Computed values

Q: What does PBE0-D3(BJ) give for gaseous ZrCp2Me2?
A: The shortest Zr-C distance (centre to ligand) is 2.268 Å, the longest Zr-C distance (centre to ligand) is 2.544 Å, the intrinsic atomic orbital charge on the central Zr is 1.31 e and the Bader charge on the central Zr is 2.10 e.